Cd7ZnS8 in P3m1, +1.6% biaxial strain in the (11-20) plane, other dimensions held / DFT (LDA) / mh* (harmonic average over directions) 0.289 m₀ / energy difference ΔE with respect to the unstrained lattice 5.460 meV atom⁻¹ / average in-plane stress (tensile positive) 2.236 GPa
SiGe in P21/m / GFN1-xTB (tight binding) / volume 23.1 Å^3/atom
monoclinic LiBiI4 (lithium bismuth iodide) in No. 12 / PBE+D3(BJ) (remark: without LO-TO splitting) / highest-frequency Γ mode without LO–TO splitting 223 cm-1
rhombohedral ordered W0.5Mo0.5SSe in No. 160, at a pressure of 3 GPa / PBE+D3(BJ) (remark: without LO-TO splitting) / highest-frequency Γ mode without LO–TO splitting 449 cm-1
hexagonal MnAs (manganese arsenide) in No. 194 / DFT-PBEsol / net magnetization 1.22 μB per atom; vs experiment: saturation moment per atom = 1.7 μB (NiAs type, extrapolated to 0 K, magnetization)
Cs2NiF5 in C2/m / PBE+U / largest on-site spin moment 2.290 μ_B
tetragonal CsPb4As3 (cesium lead arsenide) in No. 123 / DFT-PBE / density of states N(E) averaged over approximately EF ± 0.2 eV 0.230 states/eV per atom
monoclinic ZrSi2O6 in No. 5 / DFT-PBEsol / mh* (harmonic average over directions) 3.810 m₀
trigonal GeBiSb3Te7 in No. 156, under biaxial strain of -1.5% in the (0001) plane / r²SCAN+rVV10 / lattice parameter a 4.232 Å / c lattice constant 24.59 Å / crystallographic density Dx 6.705 g/cm3 / mean nearest-neighbour (NN) spacing 3.005 Å / shortest center-to-vertex distance in the Sb coordination polyhedron 2.986 Å / longest center-to-vertex distance in the Sb coordination polyhedron 3.172 Å
trigonal LiAsO2 in No. 156 / SevenNet-0+D3(BJ) (machine-learned potential) / volume 12.7 Å^3/atom
orthorhombic NiZn3Ge2O8 in No. 26 / PBE+U / volume 11.5 Å^3/atom
Cd2AsBr, sheet / DFT-HSE06 / theoretical Eg (direct) 0.612 eV
rock-salt TaC / AM05 / theoretical electronic band gap 0.00 eV
PbSnSeTe in P4/mmm, -3% biaxial strain in the (001) plane / PET-OMat-S (machine-learned potential) / volume 30.2 Å^3/atom
Cd3AlGaSnO8 in Cm, -1% biaxial strain in the (010) plane / PET-OMAD-S+D3(BJ) (machine-learned potential) / energy difference ΔE with respect to the unstrained lattice 1.772 meV atom⁻¹ / average in-plane stress (tensile positive) -2.280 GPa
PbFCl-type LaOI in P4/nmm / PET-OMat-S+D3(BJ) (machine-learned potential) (remark: doubtful: it relaxed to a cell whose proportions differ from the given one's by over 8%) / C44 13.33 GPa / Poisson's ratio (Voigt–Reuss–Hill average) 0.218